Simulation summary

| crystal | system | functional | remark | thermodynamically stable charge state with EF at the 4H-SiC valence band maximum [e] | equilibrium charge state at EF = EC in 4H-SiC [e] |
|---|---|---|---|---|---|
| interstitial C near the polar-face SiO₂/4H-SiC interfaces, model 3 | 5.4 Å inside 4H-SiC at interface 2 with SiO₂ (C face, (0001̄)), bonds to 1 C plus 2 Si in the +2 charge state and to 4 Si in the -2 charge state | r2SCAN meta-GGA | one site in one model; shallow levels aren't counted; the defect moves or rebonds away from this site; its depth differs with its charge | 2 | -2 |